DFT results

When the reactant complex of the gas-phase reaction CoCp2 + Si(OH)3(Si(OH)3) → Co(Si(OH)3)Cp + Si(OH)3(cyclo[CHCHCHCHCH]) (doublet; second reactant: a molecular model of an oxygen vacancy, which is an Si-Si bond; surface modeled: silica) is calculated with ωB97X-D3(BJ), the Si-C distance (bond that the reaction forms) is 3.76 Å and the Si-C Mayer bond order (bond that the reaction forms) is 0.00.